Calculated properties

capture of a free electron by vapor-phase SnH₂(CF₃) with dissociation to SnH₂⁻ + CF₃ | B2GP-PLYP-D3(BJ)//ωB97X-D3(BJ) (remark: not checked against measurements) | thermochemical threshold E_th(0 K): 0.48 eV
dipolar dissociation (DD) channel e⁻ + ZnH(OH) → [OH]⁻ + [ZnH]⁺ + e⁻ (gas phase) | B2GP-PLYP-D3(BJ)//ωB97X-D3(BJ) (remark: not checked against measurements) | thermochemical threshold E_th(0 K): 10.49 eV